DFT results

crystal & symmetry & case & functional & remark & result \\
\hline
SiH2Br2(ads) → SiHBr2(ads) + H(ads) on clean Si-terminated ZrSi2(021), axes c < a < b & - & - & harmonic transition-state theory on RPBE//rev-vdW-DF2 & the reactant is unbound in this method, so this means little & log₁₀ of the forward rate constant k_f (s⁻¹) at 200 °C 10.9; log₁₀ of the forward rate constant k_f (s⁻¹) at 300 °C 11.2; log₁₀ of the forward rate constant k_f (s⁻¹) at 400 °C 11.5 \\
wurtzite gallium nitride & - & (In_{Ga}–V_{N}) defect complex, charge 0, spin 1/2, about Cs symmetry, nucleus: N with 4 Ga at 1.93 to 1.96 Å, 3.85 Å from the atom with the most spin, mean of 2 alike & HSE06 & - & isotropic part of the nitrogen-14 hyperfine tensor 12.1 MHz; dipolar hyperfine coupling T of ¹⁴N (A∥ = A_iso + 2T) 0.95 MHz; C_Q(¹⁴N) 0.41 MHz; asymmetry parameter η 0.59; spin-up minus spin-down electron count in the atom's Voronoi cell 0.022 electrons; l = 0 projected spin population in the atom's PAW sphere 0.004 electrons \\
F occupying the oxygen site in amorphous 5:1:6 In-Ga-Zn oxide & - & O site, d(O–Zn) = 1.94, 1.97, 2.03 Å and d(O–In) = 2.10 Å in the defect-free cell & DD-PBE0 & a learned potential made the glass; not checked against measurements; one site in one model & Fermi level, counted upwards from the conduction band minimum, at which the ion takes two electrons and parts into a neutral O vacancy and a distant ion (charge +1) 0.74 eV \\
rutile tin dioxide & - & point defect C_{O}, charge +3, spin 1/2, about C1 symmetry, nucleus: Sn with 4 O at 1.96 to 2.12 Å and 1 C at 2.18 Å, 2.18 Å from the atom with the most spin & HSE06 & this charge is never the stable one; a lower, rearranged state exists; the isotropic part lacks core polarization & isotropic ¹¹⁹Sn hyperfine coupling constant A_iso -2644 MHz; axial component b of the tin-119 hyperfine tensor (A∥ = A_iso + 2b) -82.6 MHz \\
amorphous indium gallium oxide with an atomic In:Ga ratio of 2:1 & - & O atom (bonded to 4 In at 2.09 to 2.52 Å), melt-quench model no. 3, without defects & r2SCAN with semicore states & such values missed their lab check; a learned potential made the glass & ¹⁷O NMR quadrupolar coupling parameter C_Q 3.34 MHz \\
cubic ZnTe (zinc telluride) & F-43m & interstitial H at the Te core of the 30° Shockley partial, 1/6⟨112⟩ Burgers vector, ⟨110⟩ line direction, (111) glide plane, lowest-energy core among those tried, defects 17.3 Å apart along the line & dielectric-dependent r2SCAN hybrid on r2SCAN geometries & the same calculation in r2SCAN missed its lab check in Si; includes the potential of a charged line, which depends on the cell & binding energy to the dislocation in charge state +1 (positive = attractive) 1.46 eV \\
diamond cubic silicon & - & (Pd_{Si}–H_{i}) defect complex, ground-state structure at each charge state q & HSE06 & - & (+1/0) charge transition level above the VBM at -1.5% hydrostatic volume change 0.458 eV; (+1/0) charge transition level above the VBM at +1.5% hydrostatic volume change 0.457 eV; CTL (+1/0) from the valence band edge at -1% strain, [110] uniaxial loading, most favourable orientation 0.352 eV; CTL (+1/0) from the valence band edge at +1% strain, [110] uniaxial loading, most favourable orientation 0.446 eV \\
monoclinic zirconia & P21/c & point defect Mn_{Zr}, overall spin moment 1 μB when the defect charge is +2, 2 μB when it is +1 & DD-r2SCAN & the spin is unsure; may be a broken-symmetry spin state; such values missed their lab check & vertical emission energy for radiative electron capture at charge state +2 4.05 eV \\
hydroxylated (101) face of α-cristobalite SiO2 with 4.9 OH nm⁻² present as single silanols & - & band of the rock of CH3 bonded to C (mixed with the C-O stretch of O bonded to C and Hf; the 2nd highest in wavenumber of 5 such; 2 modes per cell) at the reacting site after the step O-H* + Hf(OiPr)4 → O-Hf(OiPr)3* + iPrOH, supercell cross-section 1.6 nm² & r2SCAN+rVV10 & such values missed their lab check in r2SCAN+rVV10; the product may have lower forms & ω_harm (intensity-weighted mean) 1132 cm^-1 \\
surface-hydroxylated (0001) α-Al2O3 (areal density of bridging OH = 15.3 nm⁻²) & - & Ta atom (in a molecule with no bond to the surface; bonded to 5 N) of intact adsorbed Ta(NMe2)5, adsorption density 0.73 nm⁻² & r2SCAN ΔSCF on r2SCAN+rVV10 geometries & not checked against measurements; less sure for a transition metal in a compound & chemical shift of the Ta 4f7/2 binding energy relative to Ta bonded to 5 N in gaseous Ta(NMe2)5 -0.65 eV; initial-state part of the Ta 4f7/2 shift (relative to Ta bonded to 5 N in gaseous Ta(NMe2)5) -0.04 eV; final-state (screening) part of the Ta 4f7/2 shift (relative to Ta bonded to 5 N in gaseous Ta(NMe2)5) -0.61 eV \\
amorphous In-Zn oxide (In:Zn = 1:5) & - & O atom (bonded to 2 In and 2 Zn at 2.02 to 2.23 Å), defect-free, quenched sample 4 & r2SCAN with semicore states & such values missed their lab check; a learned potential made the glass & ¹⁷O NMR quadrupolar coupling parameter C_Q 2.32 MHz \\
gaseous BH2(NiPr2) & - & name: (diisopropylamino)borane & ωB97M-V//ωB97X-D3(BJ) & - & vertical ionisation energy (VIE) 9.13 eV \\
beta-silicon nitride & - & (Hf_{Si}–O_{i}) defect complex, total spin moment of 1 μB in the -1 charge state and 0 μB in the -2 charge state, with a metastable structure in the -2 charge state & r2SCAN & one charge is never the lowest (negative U); such values missed their lab check & relaxation energy in charge state -1, from the equilibrium geometry of charge state -2 0.97 eV; Huang–Rhys S of the final charge state -1 after a vertical transition at the geometry of charge state -2 25; ħΩ (charge -1, -1/-2 configuration coordinate) 32 meV; relaxation energy in charge state -2, from the equilibrium geometry of charge state -1 1.43 eV; Huang–Rhys S of the final charge state -2 after a vertical transition at the geometry of charge state -1 38; ħΩ (charge -2, -1/-2 configuration coordinate) 33 meV \\
amorphous phase of In-Ga-Zn-O with 1:2:1 cation stoichiometry & - & O atom (bonded to 2 Ga and 1 Zn; 3.48 Å from the defect) at an O vacancy with one H 3.3 Å away (charge -1; as H on metal; the missing O was bonded to 2 Ga and 1 Zn; the metals nearest to the vacant site are In at 1.5 Å, Ga at 1.8 Å, Zn at 2.1 Å, In at 3.2 Å and Ga at 3.3 Å) & r2SCAN & not checked against measurements; a learned potential made the glass; metals trap two of the electrons, and in HSE06 such forms are almost never as stable as charge +1; without the cell's charged background, about 0.2 eV higher per unit of positive charge; with the core hole its sign may differ & initial-state ΔBE(O 1s) vs. the O mean in the defect-free film -0.14 eV; defect-induced initial-state shift in the O 1s binding energy of the same atom -0.02 eV \\
reactant-side complex in the gas-phase protolytic ligand exchange HfI4 + CH3CH(CH3)OH → Hf(CH3CH(CH3)O)I3 + HI & - & singlet state & PW6B95-D3(BJ)//ωB97X-D3(BJ) & not checked against measurements & relative enthalpy ΔH at 298 K (isolated reactants taken as zero) -83.6 kJ/mol \\
orthorhombic TiSi2 (titanium disilicide) & Fddd & interstitial antimony diffusion, axes labelled in order of increasing length, a to c & r2SCAN & - & μ(Sb) at the transition state 0 Bohr magnetons; transition-state relaxation volume 32.2 Å^3; d_min(Sb-Ti) at the TS 2.51 Å; d_min(Sb-Si) at the TS 2.54 Å \\
reaction Mo((CH3)3CN)2(N(CH3)2)* → Mo((CH3)3CN)2* + N(CH3)2* on Si-terminated Mo5Si3(110) & - & - & RPBE//rev-vdW-DF2 & this method puts whole depositions too far uphill & reaction energy relative to isolated adsorbed species, without coadsorbate interactions -1.03 eV \\
anatase titanium dioxide & I41/amd & (Mg_{Ti}–N_{O}) defect complex, charge 0, spin 1/2, about Cs symmetry, nucleus: O with 3 Ti at 1.91 to 1.99 Å, 2.69 Å from the atom with the most spin, mean of 2 alike & PBEsol on HSE06 geometries & - & isotropic hyperfine parameter a for ¹⁷O -4.22 MHz; anisotropic ¹⁷O hyperfine coupling constant b (A∥ = a + 2b) -3.06 MHz; ¹⁷O quadrupolar coupling constant C_Q -0.68 MHz; spin-up minus spin-down electron count in the atom's Voronoi cell 0.019 electrons \\
Se-doped SiGe (F-43m, 3.7×10²⁰ cm⁻³, 1.56% of Ge sites substituted) & - & ordered alloy, neutral dopants in a periodic supercell, undoped r2SCAN lattice parameters & r2SCAN & not checked against measurements & average linear lattice strain if the cell were allowed to relax 0.052 %; ratio of linear lattice strain to dopant concentration, ε/N 1.41 Å^3; calculated E_g(strained) − E_g(unstrained) for the dopant-induced lattice strain alone 0.002 eV \\
initially clean Al(111) with 14.5 O atoms added per nm² & - & recoil ejection of O from the surface, PKA: outermost O with 3 O–Al bonds to the surface, direction: outward normal, cell: 0.83 nm², temperature: 0 K & r2SCAN & - & pre-kick mean O-Al bond length to the surface 1.78 Å; Bader charge on the kicked O atom before the kick -1.70 e; mean Bader charge on the bonded Al neighbors before the kick 2.00 e \\
the reaction SiH3I* → SiH3* + I* on Si-terminated HfSi(210) (axes b < c < a) & - & - & harmonic transition-state theory on optB88-vdW//rev-vdW-DF2 & the same calculation in rev-vdW-DF2 missed its lab check on barriers; it probably has a faster way to split; no saddle was found on the path & log10 of the reverse rate coefficient in s⁻¹ per surface site at 300 °C, for unit coverages of the reacting species 11.0; log10 of the reactive uptake coefficient per gas-surface collision at T = 300 °C 0.0 \\
amorphous indium zinc oxide with an atomic In:Zn ratio of 5:1 & - & H atom (neighbours In at 2.01 Å (which has 4 O), In at 2.06 Å (5 O); nearest O at 2.57 and 2.58 Å) at an O vacancy holding one H (charge -1; as H on metal; the missing O was bonded to 3 In; nearest metals In at 1.7 Å, In at 2.0 Å, In at 2.3 Å, In at 2.9 Å and Zn at 3.4 Å) & r2SCAN & such values missed their lab check, which had only other elements; a learned potential made the glass; the structure isn't a minimum in HSE06; it may ionize in a larger cell; metals trap two of the electrons, and in HSE06 such forms are almost never as stable as charge +1 & ²H quadrupole coupling C_Q (eQV_zz/h) 0.023 MHz; electric field gradient asymmetry parameter 0.76 \\
cubic OsSi (osmium monosilicide) & Pm-3m & free-standing 0.42 nm thick (111) film, 5 atomic layers thick, Si-terminated top and bottom, current in the [10-1] direction at 300 K & PBEsol + non-self-consistent spin-orbit coupling on rescaled r2SCAN geometries & not checked against measurements & conductance per unit width in the ballistic limit 4.78 G₀/nm; Sharvin conductance per unit area 0.874 ×10¹⁵ S/m²; ballistic conductance per unit area relative to bulk 2.56; ratio of electrical conductivity to that of the bulk for a common constant relaxation time 1.56 \\
bixbyite In2O3 & Ia-3 & Ga on In's site next to Mg on In's site, charge 0, spin 1/2, on the In site with 6 O at a mean 2.18 Å and the In site with 6 O at a mean 2.19 Å, about C1 symmetry, nucleus: Mg with 6 O at 2.09 to 2.19 Å, part of the defect, 2.15 Å from the atom with the most spin & HSE06 & a lower, rearranged state exists; the isotropic part lacks core polarization & A_iso(²⁵Mg) 3.60 MHz; anisotropic ²⁵Mg hyperfine coupling constant b (A∥ = a + 2b) -0.24 MHz \\
CH2OH adsorbed on CO-precovered Rh(211) with 9.4 CO per nm² & - & cell cross-section 1.07 nm^2 & rev-vdW-DF2 & - & net QTAIM charge on the adsorbate 0.05 e; adsorption-induced work function change -0.06 eV; harmonic ν_max of the adsorbate 3330 cm^-1 \\
HCOOH* dissociating to COOH* + H* on Ru(10-15) at 1.2 chd/nm² & - & 1.69 nm² cell, chd: 1,3-cyclohexadiene & optB88-vdW//rev-vdW-DF2 & not checked against measurements & reaction energy relative to isolated adsorbed species, without coadsorbate interactions -0.59 eV \\
amorphous phase of In-Ga-Zn-O with 1:1:4 cation stoichiometry & - & O atom (of those within 4 Å) whose 1s level changes most at an O vacancy holding one H (charge +1) & r2SCAN ΔSCF & not checked against measurements; a learned potential made the glass; without the cell's charged background, about 0.2 eV higher per unit of positive charge; some sites include a lasting rearrangement of the glass & average O 1s binding energy shift of 18 sites with respect to the O average in the defect-free film 0.28 eV; lowest O 1s core-level shift among 18 sites, relative to the mean O 1s binding energy of the defect-free film -0.80 eV; O 1s binding energy minus its mean over O atoms in the defect-free film, highest of 18 sites 0.91 eV; ΔE_B(O 1s) averaged over the 4 sites with a first coordination shell of 1 Ga and 3 Zn, measured from the mean O value in the film without defects 0.26 eV; ΔE_B(O 1s) averaged over the 4 sites with a first coordination shell of 2 In and 2 Zn, measured from the mean O value in the film without defects 0.56 eV \\
Si vacancy on the Si-terminated (112) surface of C11b WSi2 & - & most stable of the surface-atom displacements tried in the original surface cell & r2SCAN + transition-state theory with r2SCAN vibrations & this method missed its lab check on pure metals' adatoms; may depend on the cell's size; this form of the face wouldn't be stable in equilibrium & log10 of the defect diffusivity along [11-1] in cm²/s at 300 °C -10.7 \\
amorphous phase of In-Ga-Zn-O with 2:3:1 cation stoichiometry & - & O atom (bonded to 1 In and 2 Ga; 3.92 Å from the defect) (the higher in shift of 2 such) at interstitial H (charge -1; as a hydroxyl; nearest metals Zn at 2.3 Å, Ga at 2.5 Å, In at 2.7 Å, In at 3.0 Å and Ga at 3.1 Å) & r2SCAN & not checked against measurements; a learned potential made the glass; it may ionize in a larger cell; metals trap two of the electrons, and in HSE06 such forms are almost never as stable as charge +1; includes a lasting rearrangement of the glass; without the cell's charged background, about 0.2 eV higher per unit of positive charge; with the core hole its sign may differ & initial-state ΔBE(O 1s) vs. the O mean in the defect-free film 0.20 eV; defect-induced initial-state shift in the O 1s binding energy of the same atom 0.13 eV \\
a Ga dangling bond (backed by two As and one O) near the interface of Al2O3 on Ga-terminated GaAs(001) & - & 0.8 Å into the GaAs from interface 1, the upper cation-terminated (001) face of GaAs against Al2O3, total charge 0, reaction: among the atoms of Ga-H + H′2, a step that breaks Al-H and H-H and forms Ga-H and H-H & HISS & one path at one site in one model; a more direct path may be much lower; the start was held apart, and is no minimum; a doubtful saddle; no saddle lies above both ends; not checked against measurements & barrier for the forward reaction 0.00 eV \\
amorphous InGaZnO4 (cooled at 270 K/ps) & - & O atom (bonded to 4 In; to 3 In without the defect; 3.96 Å from the defect) at interstitial H (charge +1; as a hydroxyl; nearest metals Ga at 2.4 Å, Zn at 2.5 Å, Ga at 3.2 Å, Ga at 3.3 Å and In at 3.4 Å) & LAK on r2SCAN geometries & such values missed their lab check; a learned potential made the glass & ¹⁷O NMR quadrupolar coupling parameter C_Q 3.33 MHz \\
β-PbF2(111) & - & reaction Pb* + 2 F* + 2 SiBr4(g) → Pb vacancy + PbBr2(g) + 2 SiFBr3(g) at a top Pb atom (originally bonded to 7 F), 1.35 nm² cell & ωB97M-V//r2SCAN+rVV10 & r2SCAN+rVV10 missed its lab check on which materials etch; may include a rearrangement of the surface; the vacancy's form may be peculiar to r2SCAN+rVV10 & total reaction energy per atom removed 0.62 eV \\